Calculated properties

Formula & Space group & Case & Method & Remark & Result \\
\hline
Mn2TiO6 & P4_2/mnm, tetragonal & temperature: 300 & Boltzmann equation in r2SCAN+U & without scattering by spins & orientation-averaged phonon thermal conductivity at T = 300 K from r²SCAN+U Boltzmann transport calculations 25.29 W/m-K; lattice thermal conductivity along the least conductive direction at 300 K (BTE, r2SCAN+U) 21.21 W/m-K; lattice thermal conductivity anisotropy κ_max/κ_min at 300 K (r2SCAN+U, BTE) 1.58 \\
V2SiO4 & Fd-3m, cubic & temperature: 300, grain: 20 & Boltzmann equation in r2SCAN+U & without scattering by spins & orientation-averaged phonon thermal conductivity at T = 300 K from r²SCAN+U Boltzmann transport calculations 35.50 W/m-K; lattice thermal conductivity along the least conductive direction at 300 K (BTE, r2SCAN+U) 35.50 W/m-K; lattice thermal conductivity anisotropy κ_max/κ_min at 300 K (r2SCAN+U, BTE) 1.00; average κ_lat (r2SCAN+U, 300 K, grain size 20 nm) 8.8 W/m-K \\